NbZrHfN₂ in R3m was studied in DFT (PBEsol), where its computed E_gap equals 0.00 eV.
Within r2SCAN meta-GGA, K₂FrI₂Cl in Cm is found to have a computed E_gap of 4.15 eV.